| Formula | Space group | Case | Method | Remark | Formation energy [eV/atom] |
|---|---|---|---|---|---|
| Ba3V1.5P0.5O8 | R-3m | random alloy | r²SCAN | - | -3.15 |
| WFeB | I4/mcm | random alloy | r²SCAN | The cell didn't keep the structure that is given, since the atoms of one kind of site moved 0.18 Å together, so its values are those of a distorted form | -0.14 |
| Sc0.75Co0.25Pt3 | Pm-3m | randomly mixed alloy | r²SCAN | - | -0.85 |
| NiZn0.762Sc0.238Sb | F-43m | random alloy | r²SCAN | - | -0.38 |